Compound	Symmetry	System	Method	Remark	Result
β-Si3N4	-	nitrogen vacancy defect, charge -2, spin 1/2, on the N site with 3 Si at a mean 1.74 Å, about Cs symmetry, nucleus: N with 3 Si at 1.70 to 1.83 Å, 1.83 Å from the atom with the most spin	PBEsol on HSE06 geometries	-	isotropic hyperfine parameter A_iso of ¹⁴N 41.9 MHz; ¹⁴N anisotropic hyperfine constant b (A∥ = a + 2b) 2.25 MHz; CQ(¹⁴N) -2.26 MHz; atomic spin population (Voronoi partitioning) 0.062 electrons
wurtzite GaN	P63mc	gallium vacancy defect, charge -1, spin 1, about Cs symmetry, nucleus: N with 3 Ga at 1.86 to 1.87 Å, 3.48 Å from the atom with the most spin, mean of 2 alike	r2SCAN on HSE06 geometries	in a test radical the isotropic part was over 25% off the all-electron value	isotropic hyperfine parameter A_iso of ¹⁴N 5.74 MHz; ¹⁴N anisotropic hyperfine constant b (A∥ = a + 2b) 2.50 MHz